Relaxed structures from a DFT study of these cases:
- tricarbonyl(trimethylenemethane)ruthenium adsorbed on a full inhibitor layer of aniline (bound by aniline → C6H6N* + ½ H2; 3.0 per nm²) on bare Rh(111)
- the reaction Ru(tmm)(CO)3 → C7H5O3Ru* + H* (by C-H scission; Ru(tmm)(CO)3 = tricarbonyl(trimethylenemethane)ruthenium) at a full inhibitor layer of aniline (bound by aniline → C6H6N* + ½ H2; 3.0 per nm²) on bare Rh(111)
- the reaction [C6H6N]* + Ru(tmm)(CO)3 → [C6H6N]Ru(tmm)(CO)2* + CO (Ru(tmm)(CO)3 = tricarbonyl(trimethylenemethane)ruthenium) at a full inhibitor layer of aniline (bound by aniline → C6H6N* + ½ H2; 3.0 per nm²) on bare Rh(111)
- tricarbonyl(trimethylenemethane)ruthenium adsorbed on a full inhibitor layer of aniline (bound by aniline → C6H6N* + ½ H2; 3.0 per nm²), less one molecule per cell, on bare Rh(111)
- the reaction [C6H6N]* + Ru(tmm)(CO)3 → [C6H6N]Ru(tmm)(CO)2* + CO (Ru(tmm)(CO)3 = tricarbonyl(trimethylenemethane)ruthenium) at a full inhibitor layer of aniline (bound by aniline → C6H6N* + ½ H2; 3.0 per nm²), less one molecule per cell, on bare Rh(111)
- the reaction Ru(tmm)(CO)3 → C7H5O3Ru* + H* (by C-H scission; Ru(tmm)(CO)3 = tricarbonyl(trimethylenemethane)ruthenium) at a full inhibitor layer of aniline (bound by aniline → C6H6N* + ½ H2; 3.0 per nm²), less one molecule per cell, on bare Rh(111)

They can include metastable forms and reference structures, such as a clean host or a free molecule. Learned potentials proposed many of the starting structures, and made any amorphous part.

A slab (C25H24N3O3Rh64Ru, net moment 7 μB), relaxed in r2SCAN+rVV10 with the first 32 atoms held:
120
Lattice="10.7142 0 0 -5.3571 9.2788 0 0 0 27.5" pbc="T T F"
Rh 0 1.546 6
Rh 2.679 1.546 6
Rh 5.357 1.546 6
Rh 8.036 1.546 6
Rh -1.339 3.866 6
Rh 1.339 3.866 6
Rh 4.018 3.866 6
Rh 6.696 3.866 6
Rh -2.679 6.186 6
Rh 0 6.186 6
Rh 2.679 6.186 6
Rh 5.357 6.186 6
Rh -4.018 8.506 6
Rh -1.339 8.506 6
Rh 1.339 8.506 6
Rh 4.018 8.506 6
Rh 1.339 0.773 8.187
Rh 4.018 0.773 8.187
Rh 6.696 0.773 8.187
Rh 9.375 0.773 8.187
Rh 0 3.093 8.187
Rh 2.679 3.093 8.187
Rh 5.357 3.093 8.187
Rh 8.036 3.093 8.187
Rh -1.339 5.413 8.187
Rh 1.339 5.413 8.187
Rh 4.018 5.413 8.187
Rh 6.696 5.413 8.187
Rh -2.679 7.732 8.187
Rh 0 7.732 8.187
Rh 2.679 7.732 8.187
Rh 5.357 7.732 8.187
Rh 1.328 2.333 10.314
Rh 4.02 2.335 10.329
Rh 6.686 2.324 10.338
Rh 9.34 2.316 10.344
Rh -2.687 4.654 10.341
Rh 6.698 6.952 10.339
Rh -5.353 9.273 10.314
Rh -2.669 9.278 10.34
Rh 2.684 9.27 10.349
Rh 2.655 4.648 10.358
Rh 5.326 4.639 10.371
Rh -0.005 4.664 10.367
Rh 4.02 6.949 10.379
Rh -1.333 6.956 10.393
Rh 1.344 6.974 10.396
Rh -0.012 9.269 10.362
Rh -0.035 1.565 12.415
Rh 2.683 1.565 12.426
Rh 5.312 1.567 12.457
Rh -1.397 3.832 12.466
Rh 6.687 3.84 12.476
Rh 2.72 6.187 12.548
Rh 5.386 6.197 12.538
Rh 4.095 8.523 12.536
Rh -3.996 8.569 12.506
Rh 8.019 1.542 12.613
Rh 1.253 3.827 12.599
Rh -2.646 6.127 12.629
Rh 0.036 6.281 12.611
Rh -1.38 8.51 12.627
Rh 1.359 8.581 12.552
Rh 4.006 3.859 12.695
N 7.408 0.409 14.256
C 5.886 6.662 14.546
C 5.942 8.118 14.533
H 2.849 9.106 14.527
C 1.652 3.095 14.605
C 0.834 4.248 14.63
C 2.848 5.716 14.648
C 7.142 5.95 14.649
C -2.24 8.072 14.633
N 4.713 8.75 14.573
C -3.504 8.793 14.584
H 10.209 0.475 14.718
C 3.091 3.21 14.655
C 3.677 4.505 14.717
C 1.411 5.57 14.654
C -2.331 6.623 14.706
N 0.522 6.58 14.682
H 5.977 2.63 14.775
H 1 7.476 14.763
H 1.868 0.546 14.905
H 1.184 2.157 14.874
H -0.213 4.167 14.904
H 3.656 2.357 15.013
H 7.109 4.918 14.994
H -1.463 6.11 15.086
H 3.239 6.631 15.085
H 4.65 4.574 15.187
H 5.078 6.296 15.158
H -1.414 8.537 15.179
C 6.762 0.758 15.453
C 6.045 1.945 15.622
O -1.381 2.463 16.242
H 2.148 8.281 16.455
C 1.56 9.187 16.562
C 5.497 2.264 16.859
H 2.294 1.616 16.962
H 4.962 3.199 16.982
C -0.882 1.839 17.064
H -2.882 9.141 17.481
O 4.546 7.307 17.596
C 2.083 0.849 17.698
C 6.356 0.226 17.788
C 5.641 1.409 17.946
C 4.822 8.379 17.89
Ru -0.035 0.855 18.467
H 1.443 3.298 18.519
H 1.134 8.833 18.628
H 5.213 1.669 18.907
C 1.923 1.252 19.059
C 1.267 2.51 19.242
C 9.247 1.076 19.711
H -3.467 8.492 19.797
C 1.516 0.217 19.957
H 1.019 2.831 20.246
O 8.416 1.213 20.486
H 1.272 0.478 20.979

A slab (C25H24N3O3Rh64Ru, net moment 6.4 μB), relaxed in r2SCAN+rVV10 with the first 32 atoms held:
120
Lattice="10.7142 0 0 -5.3571 9.2788 0 0 0 27.5" pbc="T T F"
Rh 0 1.546 6
Rh 2.679 1.546 6
Rh 5.357 1.546 6
Rh 8.036 1.546 6
Rh -1.339 3.866 6
Rh 1.339 3.866 6
Rh 4.018 3.866 6
Rh 6.696 3.866 6
Rh -2.679 6.186 6
Rh 0 6.186 6
Rh 2.679 6.186 6
Rh 5.357 6.186 6
Rh -4.018 8.506 6
Rh -1.339 8.506 6
Rh 1.339 8.506 6
Rh 4.018 8.506 6
Rh 1.339 0.773 8.187
Rh 4.018 0.773 8.187
Rh 6.696 0.773 8.187
Rh 9.375 0.773 8.187
Rh 0 3.093 8.187
Rh 2.679 3.093 8.187
Rh 5.357 3.093 8.187
Rh 8.036 3.093 8.187
Rh -1.339 5.413 8.187
Rh 1.339 5.413 8.187
Rh 4.018 5.413 8.187
Rh 6.696 5.413 8.187
Rh -2.679 7.732 8.187
Rh 0 7.732 8.187
Rh 2.679 7.732 8.187
Rh 5.357 7.732 8.187
Rh 0 0.002 10.312
Rh 2.691 -0.001 10.331
Rh 1.327 2.333 10.313
Rh 4.024 2.339 10.329
Rh 9.344 2.313 10.323
Rh -4.015 6.954 10.334
Rh 8.042 0.001 10.369
Rh 6.704 2.32 10.355
Rh -0.018 4.649 10.39
Rh 5.343 4.637 10.362
Rh 8.028 4.647 10.352
Rh 2.658 4.652 10.352
Rh -1.327 6.951 10.383
Rh 1.345 6.969 10.384
Rh 4.016 6.952 10.373
Rh -0.007 9.269 10.358
Rh -0.011 1.554 12.408
Rh 2.689 1.566 12.424
Rh 5.316 1.563 12.46
Rh 6.64 3.843 12.481
Rh 2.725 6.19 12.544
Rh 5.381 6.205 12.537
Rh 4.095 8.527 12.532
Rh -3.999 8.575 12.496
Rh 1.358 8.551 12.535
Rh -1.444 3.758 12.571
Rh 1.295 3.82 12.585
Rh -2.678 6.168 12.618
Rh 0.068 6.278 12.617
Rh -1.383 8.53 12.604
Rh 4.024 3.863 12.711
Rh 7.965 1.526 12.894
H -1.269 5.282 13.318
H -0.598 2.202 14.288
C 9.06 2.595 14.275
N 7.319 0.092 14.351
C 5.887 6.693 14.537
C 5.909 8.142 14.528
C 1.83 3.123 14.61
C 0.983 4.243 14.627
C 1.498 5.584 14.649
C 7.152 6.015 14.609
C -2.286 8.158 14.613
N 4.665 8.723 14.582
C -3.56 8.85 14.578
H 2.848 8.905 14.57
C 3.254 3.298 14.684
C 3.783 4.607 14.734
C 2.921 5.789 14.654
N 0.545 6.534 14.691
C -2.344 6.723 14.677
H 10.12 0.435 14.793
H 5.019 1.297 14.775
H 0.961 7.448 14.818
H 1.787 0.596 14.919
H 1.406 2.178 14.907
H -0.049 4.154 14.931
H 7.157 4.991 14.951
H 3.836 2.496 15.1
H -1.46 6.235 15.059
H 3.287 6.726 15.064
H 4.756 4.688 15.192
H 5.108 6.331 15.185
H -1.473 8.621 15.16
C 6.636 0.196 15.567
H 6.66 3.409 15.629
C 5.415 0.849 15.686
C 8.654 2.553 15.681
C 7.426 2.989 16.272
H -0.111 1.868 16.4
H 2.787 8.368 16.634
C -1.135 2.089 16.688
C 1.827 8.867 16.711
C 4.743 0.896 16.896
H 3.787 1.404 16.97
H 7.023 2.381 17.073
Ru -1.673 4.154 17.26
H 9.191 1.43 17.459
C -2.549 5.845 17.482
C 0.087 4.822 17.632
O -3.096 6.827 17.717
O 1.141 5.199 17.887
C 1.152 8.909 17.921
C 5.283 0.283 18.023
H 1.583 8.425 18.789
H 4.755 0.314 18.967
C 8.645 3.579 18.999
O 8.429 3.223 20.069

A slab (C25H24N3O3Rh64Ru, net moment 6.4 μB), relaxed in r2SCAN+rVV10 with the first 32 atoms held:
120
Lattice="10.7142 0 0 -5.3571 9.2788 0 0 0 27.5" pbc="T T F"
Rh 0 1.546 6
Rh 2.679 1.546 6
Rh 5.357 1.546 6
Rh 8.036 1.546 6
Rh -1.339 3.866 6
Rh 1.339 3.866 6
Rh 4.018 3.866 6
Rh 6.696 3.866 6
Rh -2.679 6.186 6
Rh 0 6.186 6
Rh 2.679 6.186 6
Rh 5.357 6.186 6
Rh -4.018 8.506 6
Rh -1.339 8.506 6
Rh 1.339 8.506 6
Rh 4.018 8.506 6
Rh 1.339 0.773 8.187
Rh 4.018 0.773 8.187
Rh 6.696 0.773 8.187
Rh 9.375 0.773 8.187
Rh 0 3.093 8.187
Rh 2.679 3.093 8.187
Rh 5.357 3.093 8.187
Rh 8.036 3.093 8.187
Rh -1.339 5.413 8.187
Rh 1.339 5.413 8.187
Rh 4.018 5.413 8.187
Rh 6.696 5.413 8.187
Rh -2.679 7.732 8.187
Rh 0 7.732 8.187
Rh 2.679 7.732 8.187
Rh 5.357 7.732 8.187
Rh -0.001 0.002 10.313
Rh 2.691 -0.001 10.331
Rh 1.326 2.333 10.312
Rh 4.024 2.339 10.329
Rh 9.344 2.314 10.323
Rh -4.015 6.954 10.334
Rh 8.042 0.001 10.369
Rh 6.705 2.32 10.355
Rh -0.018 4.649 10.39
Rh 5.344 4.637 10.362
Rh 8.028 4.648 10.353
Rh 2.659 4.652 10.351
Rh -1.327 6.951 10.384
Rh 1.345 6.969 10.384
Rh 4.016 6.952 10.373
Rh -0.007 9.269 10.358
Rh -0.013 1.554 12.409
Rh 2.689 1.566 12.423
Rh 5.316 1.564 12.459
Rh 6.641 3.844 12.482
Rh 2.725 6.19 12.543
Rh 5.383 6.206 12.539
Rh 4.094 8.527 12.533
Rh -3.999 8.575 12.495
Rh 1.357 8.551 12.536
Rh -1.444 3.759 12.571
Rh 1.296 3.821 12.583
Rh -2.677 6.168 12.621
Rh 0.068 6.278 12.619
Rh -1.383 8.531 12.605
Rh 4.025 3.864 12.708
Rh 7.966 1.525 12.894
H -1.271 5.28 13.323
H -0.587 2.192 14.278
C 9.07 2.589 14.269
N 7.316 0.093 14.353
C 5.89 6.694 14.539
C 5.909 8.143 14.528
C 1.831 3.125 14.607
C 0.984 4.245 14.623
C 1.501 5.586 14.649
C 7.158 6.02 14.615
C -2.286 8.167 14.614
N 4.663 8.72 14.581
C -3.562 8.855 14.576
H 2.842 8.904 14.575
C 3.255 3.299 14.681
C 3.785 4.607 14.731
C 2.924 5.79 14.653
N 0.546 6.534 14.696
C -2.341 6.732 14.679
H 10.114 0.432 14.793
H 5.029 1.32 14.771
H 0.962 7.449 14.82
H 1.781 0.601 14.916
H 1.407 2.181 14.905
H -0.047 4.156 14.927
H 7.166 4.998 14.959
H 3.836 2.496 15.094
H -1.455 6.246 15.061
H 3.29 6.726 15.064
H 4.76 4.688 15.187
H 5.112 6.33 15.186
H -1.475 8.633 15.163
C 6.63 0.202 15.568
H 6.687 3.425 15.633
C 5.417 0.871 15.684
C 8.669 2.543 15.678
C 7.449 2.993 16.273
H -0.104 1.826 16.385
H 2.766 8.356 16.639
C -1.124 2.059 16.678
C 1.812 8.869 16.713
C 4.746 0.932 16.895
H 3.799 1.457 16.97
H 7.042 2.394 17.077
Ru -1.625 4.131 17.257
H 9.197 1.403 17.448
C -2.468 5.838 17.488
C 0.151 4.762 17.615
O -2.992 6.828 17.739
O 1.219 5.111 17.854
C 1.138 8.924 17.923
C 5.28 0.317 18.024
H 1.564 8.438 18.793
H 4.754 0.361 18.969
C -2.016 3.557 19
O 8.488 3.2 20.07

A slab (C25H24N3O3Rh64Ru, net moment 6.7 μB), relaxed in r2SCAN+rVV10 with the first 32 atoms held:
120
Lattice="10.7142 0 0 -5.3571 9.2788 0 0 0 27.5" pbc="T T F"
Rh 0 1.546 6
Rh 2.679 1.546 6
Rh 5.357 1.546 6
Rh 8.036 1.546 6
Rh -1.339 3.866 6
Rh 1.339 3.866 6
Rh 4.018 3.866 6
Rh 6.696 3.866 6
Rh -2.679 6.186 6
Rh 0 6.186 6
Rh 2.679 6.186 6
Rh 5.357 6.186 6
Rh -4.018 8.506 6
Rh -1.339 8.506 6
Rh 1.339 8.506 6
Rh 4.018 8.506 6
Rh 1.339 0.773 8.187
Rh 4.018 0.773 8.187
Rh 6.696 0.773 8.187
Rh 9.375 0.773 8.187
Rh 0 3.093 8.187
Rh 2.679 3.093 8.187
Rh 5.357 3.093 8.187
Rh 8.036 3.093 8.187
Rh -1.339 5.413 8.187
Rh 1.339 5.413 8.187
Rh 4.018 5.413 8.187
Rh 6.696 5.413 8.187
Rh -2.679 7.732 8.187
Rh 0 7.732 8.187
Rh 2.679 7.732 8.187
Rh 5.357 7.732 8.187
Rh 2.685 0.009 10.34
Rh 1.329 2.337 10.325
Rh 4.018 2.334 10.331
Rh 6.689 2.319 10.339
Rh 9.342 2.305 10.346
Rh 8.022 4.65 10.337
Rh -0.004 4.652 10.349
Rh 6.693 6.957 10.337
Rh -5.354 9.273 10.323
Rh 5.326 4.64 10.374
Rh 2.658 4.653 10.369
Rh 4.023 6.948 10.384
Rh -1.338 6.966 10.351
Rh 1.349 6.978 10.398
Rh -0.005 9.272 10.367
Rh 2.686 9.262 10.362
Rh -0.03 1.569 12.429
Rh 2.681 1.576 12.433
Rh 5.314 1.565 12.457
Rh -1.396 3.822 12.463
Rh 6.691 3.835 12.477
Rh 0.002 6.227 12.489
Rh 5.401 6.188 12.55
Rh -3.984 8.574 12.51
Rh 8.019 1.517 12.615
Rh 1.233 3.88 12.649
Rh -2.636 6.132 12.585
Rh 2.684 6.2 12.594
Rh -1.356 8.509 12.606
Rh 1.339 8.545 12.611
Rh 4.11 8.506 12.554
Rh 3.99 3.874 12.662
N 7.434 0.373 14.265
C 6.03 6.63 14.544
C 6.022 8.09 14.541
H 2.881 9.074 14.515
C 1.594 3.152 14.602
C 3.037 3.223 14.633
C -3.391 5.971 14.618
C -2.17 6.702 14.629
C -2.153 8.153 14.608
N 4.771 8.682 14.588
C -3.451 8.816 14.589
H 5.563 2.269 14.668
C 0.821 4.341 14.72
C 3.671 4.498 14.669
C 2.867 5.747 14.666
H 10.236 0.404 14.777
H 1.106 2.216 14.846
H 1.88 0.563 14.937
H 3.569 2.35 14.99
H -0.212 4.233 15.031
H 7.335 4.944 14.975
H -1.27 6.219 14.984
H 4.652 4.535 15.129
C 1.484 5.578 15.111
H 3.363 6.602 15.126
H 5.251 6.214 15.168
H -1.349 8.64 15.162
C 6.887 0.801 15.485
C 5.891 1.772 15.585
N 0.871 6.4 15.922
H 1.407 7.247 16.093
H 2.873 8.825 16.604
C 7.407 0.252 16.67
C 5.392 2.145 16.825
O 8.462 3.709 16.838
H 4.619 2.901 16.892
C -1.494 4.548 17.088
H 2.254 4.365 17.641
Ru -0.227 5.788 17.685
C 5.678 5.565 17.832
C -1.402 7.256 17.812
C 6.911 0.635 17.906
C 5.89 1.574 17.991
O -2.149 8.123 17.965
C 1.337 4.248 18.212
H 0.967 3.236 18.322
H 2.387 6.708 18.429
O 6.44 5.655 18.655
H 7.331 0.203 18.805
H 5.497 1.872 18.955
C 1.464 6.546 18.975
C 1.037 5.208 19.223
H 1.177 7.319 19.677
C -0.295 5.108 19.761
H -0.724 4.122 19.895
H -0.624 5.86 20.467

A slab (C24H24N3O2Rh64Ru, net moment 6.8 μB), relaxed in r2SCAN+rVV10 with the first 32 atoms held:
118
Lattice="10.7142 0 0 -5.3571 9.2788 0 0 0 27.5" pbc="T T F"
Rh 0 1.546 6
Rh 2.679 1.546 6
Rh 5.357 1.546 6
Rh 8.036 1.546 6
Rh -1.339 3.866 6
Rh 1.339 3.866 6
Rh 4.018 3.866 6
Rh 6.696 3.866 6
Rh -2.679 6.186 6
Rh 0 6.186 6
Rh 2.679 6.186 6
Rh 5.357 6.186 6
Rh -4.018 8.506 6
Rh -1.339 8.506 6
Rh 1.339 8.506 6
Rh 4.018 8.506 6
Rh 1.339 0.773 8.187
Rh 4.018 0.773 8.187
Rh 6.696 0.773 8.187
Rh 9.375 0.773 8.187
Rh 0 3.093 8.187
Rh 2.679 3.093 8.187
Rh 5.357 3.093 8.187
Rh 8.036 3.093 8.187
Rh -1.339 5.413 8.187
Rh 1.339 5.413 8.187
Rh 4.018 5.413 8.187
Rh 6.696 5.413 8.187
Rh -2.679 7.732 8.187
Rh 0 7.732 8.187
Rh 2.679 7.732 8.187
Rh 5.357 7.732 8.187
Rh 2.686 0.009 10.34
Rh 1.33 2.337 10.323
Rh 4.019 2.334 10.331
Rh 6.69 2.319 10.339
Rh 9.341 2.306 10.346
Rh -0.005 4.652 10.346
Rh 8.021 4.651 10.339
Rh 6.693 6.956 10.338
Rh -5.354 9.273 10.322
Rh 5.326 4.64 10.376
Rh 2.659 4.654 10.368
Rh 4.024 6.948 10.385
Rh -1.338 6.966 10.351
Rh 1.349 6.978 10.4
Rh -0.006 9.271 10.367
Rh 2.686 9.262 10.363
Rh -0.03 1.569 12.428
Rh 2.681 1.576 12.432
Rh 5.316 1.567 12.455
Rh -1.397 3.821 12.463
Rh 6.69 3.834 12.479
Rh 0.001 6.225 12.487
Rh -3.983 8.574 12.51
Rh 8.017 1.514 12.619
Rh 1.238 3.883 12.633
Rh -2.633 6.132 12.591
Rh 2.682 6.201 12.597
Rh 5.402 6.188 12.554
Rh -1.357 8.508 12.609
Rh 1.335 8.541 12.613
Rh 4.111 8.506 12.551
Rh 3.989 3.875 12.667
N 7.427 0.355 14.269
C 6.032 6.635 14.548
C 6.024 8.094 14.539
H 2.883 9.064 14.512
C 1.583 3.159 14.583
C 3.026 3.231 14.633
C -3.388 5.976 14.621
C -2.167 6.706 14.644
C -2.151 8.157 14.616
N 4.774 8.687 14.584
C -3.448 8.821 14.588
H 5.401 2.071 14.668
C 0.813 4.353 14.69
C 3.663 4.504 14.671
C 2.858 5.758 14.669
H 10.24 0.41 14.767
H 1.092 2.225 14.83
H 1.88 0.57 14.93
H 3.546 2.359 15.005
H -0.222 4.244 14.993
H 7.334 4.95 14.974
H -1.271 6.224 15.015
H 4.645 4.535 15.129
C 1.487 5.565 15.144
H 3.356 6.61 15.133
H 5.253 6.219 15.175
H -1.347 8.647 15.167
C 6.912 0.809 15.493
C 5.836 1.689 15.595
N 0.906 6.302 16.05
H 1.457 7.122 16.296
O 8.353 3.64 16.631
H 3.059 9.021 16.603
C 7.55 0.394 16.675
C 5.381 2.114 16.834
H 4.538 2.791 16.905
C -1.546 4.387 16.972
H -1.012 8.251 17.629
Ru -0.237 5.492 17.731
C 7.112 0.848 17.909
C 6.015 1.695 17.999
C 0.958 4.067 17.977
O 1.7 3.197 18.142
H -2.496 7.256 18.084
C -1.42 7.38 18.131
H 1.157 7.791 18.694
H 7.636 0.541 18.806
H 5.665 2.041 18.964
C -0.707 6.836 19.239
C 0.717 6.925 19.173
H -2.252 5.37 19.683
C -1.185 5.559 19.7
H 1.306 6.449 19.947
H -0.634 5.054 20.484

A slab (C19H18N2O3Rh64Ru, net moment 6.1 μB), relaxed in r2SCAN+rVV10 with the first 32 atoms held:
107
Lattice="10.7142 0 0 -5.3571 9.2788 0 0 0 27.5" pbc="T T F"
Rh 0 1.546 6
Rh 2.679 1.546 6
Rh 5.357 1.546 6
Rh 8.036 1.546 6
Rh -1.339 3.866 6
Rh 1.339 3.866 6
Rh 4.018 3.866 6
Rh 6.696 3.866 6
Rh -2.679 6.186 6
Rh 0 6.186 6
Rh 2.679 6.186 6
Rh 5.357 6.186 6
Rh -4.018 8.506 6
Rh -1.339 8.506 6
Rh 1.339 8.506 6
Rh 4.018 8.506 6
Rh 1.339 0.773 8.187
Rh 4.018 0.773 8.187
Rh 6.696 0.773 8.187
Rh 9.375 0.773 8.187
Rh 0 3.093 8.187
Rh 2.679 3.093 8.187
Rh 5.357 3.093 8.187
Rh 8.036 3.093 8.187
Rh -1.339 5.413 8.187
Rh 1.339 5.413 8.187
Rh 4.018 5.413 8.187
Rh 6.696 5.413 8.187
Rh -2.679 7.732 8.187
Rh 0 7.732 8.187
Rh 2.679 7.732 8.187
Rh 5.357 7.732 8.187
Rh 2.685 0.002 10.344
Rh -1.346 2.33 10.31
Rh 1.34 2.329 10.324
Rh 4.015 2.338 10.343
Rh 6.684 2.329 10.333
Rh -2.685 4.66 10.34
Rh 6.694 6.957 10.347
Rh 5.355 9.271 10.327
Rh 2.665 4.64 10.364
Rh 5.327 4.643 10.376
Rh 0.004 4.665 10.367
Rh 1.352 6.949 10.357
Rh -1.335 6.956 10.389
Rh 4.025 6.954 10.388
Rh -0.013 9.27 10.353
Rh 2.689 9.265 10.353
Rh -0.054 1.565 12.424
Rh 2.694 1.56 12.441
Rh 5.364 1.54 12.486
Rh 8.024 1.558 12.481
Rh -1.384 3.844 12.462
Rh 6.694 3.831 12.475
Rh 5.38 6.206 12.545
Rh 1.349 8.548 12.465
Rh -4.014 8.579 12.515
Rh 1.257 3.82 12.623
Rh -2.653 6.136 12.618
Rh 2.719 6.181 12.551
Rh 0.036 6.27 12.607
Rh -1.371 8.512 12.62
Rh 4.01 8.552 12.638
Rh 4.018 3.848 12.722
C 5.895 6.674 14.546
C 5.938 8.133 14.539
C 1.677 3.134 14.637
C 0.864 4.294 14.647
C 7.149 5.963 14.636
C -2.244 8.084 14.625
N 4.695 8.735 14.602
C -3.507 8.809 14.593
C 3.119 3.24 14.696
C 3.711 4.531 14.745
C 1.454 5.616 14.656
C 2.889 5.745 14.657
C -2.323 6.634 14.688
N 0.582 6.648 14.667
H 1.098 7.532 14.729
H 10.138 0.453 14.804
H 1.871 0.559 14.926
H 1.206 2.204 14.924
H 5.964 2.357 14.94
H -0.18 4.223 14.935
H 7.108 4.933 14.979
H 3.674 2.394 15.084
H -1.451 6.126 15.069
H 3.279 6.676 15.063
H 4.681 4.592 15.219
H 5.099 6.306 15.173
H -1.419 8.536 15.176
H 8.305 3.011 15.283
C 6.121 1.523 15.621
H 5.333 0.779 15.657
C 7.464 1.107 15.895
C 8.414 2.177 15.97
H 9.425 1.958 16.297
C 7.595 0.099 16.894
H 1.471 8.614 16.971
H 3.23 9.093 17.222
Ru 6.908 2.113 17.635
C 6.36 3.944 17.626
O 6.021 5.039 17.608
C 5.429 1.467 18.661
C 8.171 2.252 19.068
O 4.538 1.047 19.243
O 8.966 2.308 19.888

A slab (C19H18N2O3Rh64Ru, net moment 6.1 μB), relaxed in r2SCAN+rVV10 with the first 32 atoms held:
107
Lattice="10.7142 0 0 -5.3571 9.2788 0 0 0 27.5" pbc="T T F"
Rh 0 1.546 6
Rh 2.679 1.546 6
Rh 5.357 1.546 6
Rh 8.036 1.546 6
Rh -1.339 3.866 6
Rh 1.339 3.866 6
Rh 4.018 3.866 6
Rh 6.696 3.866 6
Rh -2.679 6.186 6
Rh 0 6.186 6
Rh 2.679 6.186 6
Rh 5.357 6.186 6
Rh -4.018 8.506 6
Rh -1.339 8.506 6
Rh 1.339 8.506 6
Rh 4.018 8.506 6
Rh 1.339 0.773 8.187
Rh 4.018 0.773 8.187
Rh 6.696 0.773 8.187
Rh 9.375 0.773 8.187
Rh 0 3.093 8.187
Rh 2.679 3.093 8.187
Rh 5.357 3.093 8.187
Rh 8.036 3.093 8.187
Rh -1.339 5.413 8.187
Rh 1.339 5.413 8.187
Rh 4.018 5.413 8.187
Rh 6.696 5.413 8.187
Rh -2.679 7.732 8.187
Rh 0 7.732 8.187
Rh 2.679 7.732 8.187
Rh 5.357 7.732 8.187
Rh 2.685 0.002 10.344
Rh -1.345 2.33 10.311
Rh 1.34 2.329 10.324
Rh 4.015 2.338 10.343
Rh 6.684 2.329 10.333
Rh -2.685 4.66 10.34
Rh 6.694 6.957 10.347
Rh 5.355 9.271 10.328
Rh 2.665 4.64 10.364
Rh 5.327 4.643 10.375
Rh 0.004 4.664 10.367
Rh 1.352 6.949 10.356
Rh -1.335 6.956 10.389
Rh 4.026 6.954 10.388
Rh -0.013 9.269 10.353
Rh 2.689 9.265 10.353
Rh -0.054 1.565 12.425
Rh 2.694 1.56 12.441
Rh 5.364 1.54 12.485
Rh 8.023 1.559 12.48
Rh -1.384 3.845 12.462
Rh 6.694 3.831 12.475
Rh 5.381 6.206 12.546
Rh 1.349 8.548 12.464
Rh -4.014 8.579 12.515
Rh 1.258 3.819 12.623
Rh -2.652 6.136 12.619
Rh 2.72 6.181 12.55
Rh 0.036 6.27 12.606
Rh -1.372 8.512 12.622
Rh 4.01 8.552 12.638
Rh 4.019 3.848 12.72
C 5.896 6.675 14.547
C 5.938 8.134 14.54
C 1.681 3.133 14.638
C 0.867 4.293 14.647
C 7.151 5.965 14.638
C -2.243 8.086 14.625
N 4.695 8.735 14.602
C -3.507 8.81 14.593
C 3.123 3.24 14.695
C 3.713 4.531 14.743
C 1.456 5.614 14.655
C 2.891 5.744 14.656
C -2.322 6.636 14.689
N 0.584 6.647 14.666
H 1.1 7.53 14.726
H 10.135 0.453 14.809
H 1.871 0.561 14.925
H 1.209 2.203 14.926
H 6.001 2.365 14.918
H -0.177 4.221 14.936
H 7.11 4.934 14.981
H 3.679 2.394 15.084
H -1.45 6.129 15.069
H 3.28 6.676 15.062
H 4.684 4.593 15.216
H 5.1 6.306 15.174
H -1.421 8.538 15.179
H 8.328 3.019 15.345
H 5.355 0.77 15.581
C 6.14 1.518 15.589
C 7.475 1.104 15.901
C 8.418 2.175 16.022
H 9.417 1.954 16.384
C 7.574 0.08 16.889
H 1.452 8.591 16.925
H 3.198 9.071 17.245
Ru 6.854 2.081 17.636
C 6.311 3.913 17.635
O 5.978 5.01 17.616
C 5.334 1.417 18.588
O 4.415 0.987 19.116
C 8.049 2.2 19.13
O 8.791 2.25 19.997
